Computed values

Task: estimate the r2SCAN result for a Ca substitutional on La (CaLa) (next to 6 La, 2 Mg and 6 Zn) in MgLa4Zn3 (Pmmm) (1/16 substitution).
Answer: substitution energy E_sub 0.2 eV

Q: What does OFR2 give for Hf2TiPt2NiAl3 (Amm2)?
A: The formation energy from the elements is -0.9 eV per atom.

Q: What does r2SCAN give for a neutral Pd vacancy (Vac_Pd) in V3Pd2 (I4/mmm) (supercell size: 25 atoms)?
A: The mean radial displacement of the defect's first coordination shell (positive outward) is -0.030 Å and the largest atomic shift in the host crystal is 0.066 Å.

Task: estimate the PBEsol result for a Se substitutional on C (SeC) (next to 3 Hf and 3 Ti) in TiHf2C2N (P3m1) (1/8 substitution).
Answer: average DOS within approximately ±0.4 eV of the Fermi level 0.292 states/eV per atom

Q: What does HSE06 give for the (010) surface plane of InGaTe3 (Cc) (12.8 Å thick film)?
A: The specific surface energy is 0.2 J m-2.

Task: estimate the r2SCAN+D3(BJ) result for a Pb substitutional on Sn (PbSn) in SnSe5 (C2/m) (1/6 substitution).
Answer: substitution energy E_sub 1.0 eV

Q: What does PBEsol give for the (001) surface plane of BaSiTe3 (P-1) (7.9 Å thick film)?
A: The electron affinity is 3.8 eV.

Task: estimate the r2SCAN result for Rh substituting for Nb in rock-salt NbC (Fm-3m) (1 in 27).
Answer: lattice parameter along the a axis 4.479 Å, mean dopant-site bond length (CN = 6) 2.237 Å and relative change in volume per atom -0.218 %